Computed values

Within hybrid DFT (HSE06), GaNi2BiO6 (R3) is found to have a theoretical band gap of 2.22 eV. A (0001) slab of Ga2Ti3N2 (P63/mmc) (slab: large) was studied in DFT (r2SCAN), where its DFT-r2SCAN adsorption energy of atomic hydrogen equals -0.52 eV. Within DFT (r2SCAN), Os16CsSi14Sb2 (Pmn21) is found to have a cell volume per atom of 16.2 A^3/atom. A (013) slab of IrZrSi (Pnma) was studied in DFT (PBEsol), where its vacuum work function equals 4.21 eV.